Computed values

(211)-oriented tetragonal diiron boride surface by r2SCAN → surface formation energy 2.64 J/m²
chlorotrifluoromethane (CClF₃) (Cmc2₁), (201)-oriented surface by r2SCAN+rVV10 → surface formation energy 0.10 J/m²